Calculated properties

a V_O–2F complex near the a-SiO2/a-InGaZnO4 interface in model 2 (a-InGaZnO4 side of interface 2, d = 1.3 Å) was studied in HSE (remark: one site in one model; a lower structure may be missing; not checked against measurements), where its binding energy (positive if bound) relative to 2 separate atoms of interstitial F 7.0 Å into the amorphous InGaZnO4 (Fermi level at the VBM of amorphous InGaZnO4) equals 2.50 eV.